Calculated properties

trigonal copper gallium aluminum oxide Cu2GaAlO4 (space group P-3m1), +1% uniaxial strain parallel to [0001] | GGA-PBEsol (remark: doubtful) | directionally averaged hole effective mass (harmonic mean) 3.464 m_e